First-principles data

When a Zn atom (bonded to 4 O; 3.92 Å from the defect) at an O vacancy (charge +2; the missing O was bonded to 1 In and 2 Ga; nearest metals Ga at 2.1 Å, In at 2.2 Å, Ga at 2.4 Å, Zn at 3.0 Å and Ga at 3.0 Å) in non-crystalline InGaZnO₄ formed by cooling at 270 kelvin per picosecond is calculated with HSE06 on r2SCAN geometries (remark: such values missed their lab check; a learned potential made the glass; includes a lasting rearrangement of the glass; the sign means little, as η is near 1), the zinc-67 quadrupolar coupling C_Q is -23.3 MHz.